Simulation summary

According to r2SCAN with half a core hole, an O atom (neighbours In at 1.99 Å (which has 5 O), In at 2.04 Å (6 O), In at 2.11 Å (6 O)) in amorphous phase of In-Ga-Zn-O with 5:1:3 cation stoichiometry (non-defective cell, melt-quench realization 4, spectrum broadened by 1 eV, photon energies calibrated using the experimental ZnO peak) (remark: such values missed their lab check; a learned potential made the glass) has an O K-edge absorption onset at a cross section of 0.25 Mb of 531.08 eV, an E_centroid (O K-edge XAS, 528–548 eV) of 538.78 eV, an O K-edge XAS peak position (1st of 3 peaks) of 534.2 eV, an O K-edge XAS peak position (peak 2 of 3) of 538.0 eV and a hν at O K-edge XAS peak 3 of 3 of 543.7 eV.
According to r2SCAN with a full core hole, an O atom (neighbours Ga at 1.87 Å (which has 3 O), Zn at 2.04 Å (4 O), In at 2.18 Å (5 O), In at 2.29 Å (6 O); 3.25 Å from the defect) at an O vacancy (charge 0; the missing O was bonded to 1 In and 2 Ga; nearest metals Ga at 1.7 Å, In at 2.0 Å, Ga at 2.1 Å, Ga at 3.0 Å and Zn at 3.3 Å) in non-crystalline InGaZnO₄ formed by cooling at 270 kelvin per picosecond (1 eV smearing, energy calibration from the experimental ZnO peak position) (remark: such values missed their lab check; a learned potential made the glass) has an O K-edge absorption onset at a cross section of 0.25 Mb of 531.49 eV, an E_centroid (O K-edge XAS, 528–548 eV) of 538.74 eV, an O K-edge XAS peak position (1st of 3 peaks) of 533.9 eV, an O K-edge XAS peak position (peak 2 of 3) of 537.7 eV and a hν at O K-edge XAS peak 3 of 3 of 539.0 eV.
According to r2SCAN with a full core hole, an O atom (neighbours Ga at 1.83 Å (which has 4 O), Ga at 1.92 Å (4 O), In at 2.12 Å (5 O); 3.94 Å from the defect) at an O vacancy (charge +2; the missing O was bonded to 1 In and 2 Ga; nearest metals Ga at 1.7 Å, Ga at 1.8 Å, In at 2.1 Å, Ga at 3.0 Å and Ga at 3.2 Å) in amorphous indium-gallium oxide (1:1 In:Ga) (1 eV smearing, energy calibration from the experimental ZnO peak position) (remark: such values missed their lab check; a learned potential made the glass) has an O K-edge absorption onset at a cross section of 0.25 Mb of 532.62 eV, an E_centroid (O K-edge XAS, 528–548 eV) of 538.54 eV, an O K-edge XAS peak position (1st of 3 peaks) of 535.5 eV, an O K-edge XAS peak position (peak 2 of 3) of 542.8 eV and a hν at O K-edge XAS peak 3 of 3 of 545.2 eV.
According to LAK with a full core hole on r2SCAN geometries, an O atom (neighbours In at 2.11 Å (which has 5 O), In at 2.18 Å (6 O), In at 2.18 Å (6 O), In at 2.46 Å (6 O)) in amorphous phase of In-Ga-Zn-O with 2:1:2 cation stoichiometry (non-defective cell, melt-quench realization 2, spectrum broadened by 1 eV, photon energies calibrated using the experimental ZnO peak) (remark: such values missed their lab check; a learned potential made the glass) has an O K-edge absorption onset at a cross section of 0.25 Mb of 531.53 eV, an E_centroid (O K-edge XAS, 528–548 eV) of 537.99 eV, an O K-edge XAS peak position (1st of 3 peaks) of 533.5 eV, an O K-edge XAS peak position (peak 2 of 3) of 537.5 eV and a hν at O K-edge XAS peak 3 of 3 of 539.6 eV.
According to r2SCAN with a full core hole, an O atom (of a hydroxyl; neighbours Zn at 1.98 Å (which has 5 O), In at 2.06 Å (5 O); H at 0.985 Å; 0.98 Å from the defect) at interstitial H (charge +1; as a hydroxyl; nearest metals Zn at 2.5 Å, In at 2.5 Å, In at 2.6 Å, Ga at 2.7 Å and In at 3.1 Å) in amorphous phase of In-Ga-Zn-O with 2:1:1 cation stoichiometry (1 eV smearing, energy calibration from the experimental ZnO peak position) (remark: such values missed their lab check; a learned potential made the glass) has an O K-edge absorption onset at a cross section of 0.25 Mb of 532.90 eV, an E_centroid (O K-edge XAS, 528–548 eV) of 539.57 eV, an O K-edge XAS peak position (1st of 2 peaks) of 538.4 eV and an O K-edge XAS peak position (peak 2 of 2) of 541.7 eV.
According to r2SCAN with a full core hole, an O atom (neighbours Zn at 1.94 Å (which has 4 O), Zn at 1.94 Å (4 O), Zn at 2.00 Å (4 O), In at 2.25 Å (5 O)) in amorphous phase of In-Ga-Zn-O with 1:1:2 cation stoichiometry (non-defective cell, melt-quench realization 1, spectrum broadened by 1 eV, photon energies calibrated using the experimental ZnO peak) (remark: such values missed their lab check; a learned potential made the glass) has an O K-edge absorption onset at a cross section of 0.25 Mb of 531.91 eV, an E_centroid (O K-edge XAS, 528–548 eV) of 538.77 eV, an O K-edge XAS peak position (1st of 3 peaks) of 534.2 eV, an O K-edge XAS peak position (peak 2 of 3) of 538.4 eV and a hν at O K-edge XAS peak 3 of 3 of 544.6 eV.